First-principles data

| compound | symmetry | theory | remark | computed energy gap [eV] |
|---|---|---|---|---|
| NaPr3Ge4O13 | P-1 | DD-r2SCANH | 4f levels left out | 6.71 |
| rhombohedral Al₂(CN₂)₃ | No. 167 | DD-RSH-CAM | - | 5.55 |